* Na2ZnSnCl6 (R3): evGW0@r²SCAN calculated band gap 4.85 eV
* In5GaAlP7 (R3m): PET-MAD-S 1.6 (machine-learned potential) atomic volume 24.2 Å3/atom